DFT results

1. LuPt2Ga2 in I4/mmm: DFT-r2SCAN ΔHf -0.96 eV/atom
2. PSi3Zr5 in P63/mcm, #193: DFT-r2SCAN magnetization M 0.00 μB/atom
3. AgI2 in R-3m: an independent-particle absorption spectrum (r2SCAN+rVV10, shifted to HSE06's gap) birefringence (λ = 589 nm) 0.952, index of refraction at 589 nm 2.38, calculated optical absorption edge minus bandgap 1.50 eV
4. Li2O4ZnZr in Imm2, #44: DFT-r2SCAN magnetization M 0.00 μB/atom
5. B2 ScAl in Pm-3m: DFT-PBEsol ΔHf -0.47 eV/atom
6. Bi2INdO4 in P4/mmm, #123: DFT-r2SCAN ΔHf -2.04 eV/atom
7. N5Sc4Ta in I4/m, #87: DFT-r2SCAN ρ 6.48 g/cc, energy relative to the most stable decomposition products 18 meV atom⁻¹, cohesive energy 6.84 eV/atom, N(EF) 0.22 per eV per atom
8. ClCs2F5Pb2 in Imm2, #44: r2SCAN+rVV10 static εr 15.6
9. CsO2Sb in C2/c, #15: DFT-HSE06 ε∞ 3.19, min ω_opt(Γ) 40 cm⁻¹, highest zone-centre vibrational frequency including the LO shift 671 cm⁻¹
10. Br6CdMn2 in P-31m, #162: r2SCAN+U+rVV10 energy per unit area required to peel a layer from the bulk 12.4 meV/Å²
11. In3PS3Sn in P3m1, #156: an independent-particle absorption spectrum (r2SCAN, shifted to HSE06's gap) (remark: by direct transitions alone, 0.07 eV above the indirect gap) optical absorption edge taken at α = 1 μm⁻¹ 1.16 eV
12. α-AlCaF5 in C2/c, #15: r2SCAN+rVV10 min ω_opt(Γ) 36 cm⁻¹, highest zone-centre vibrational frequency including the LO shift 806 cm⁻¹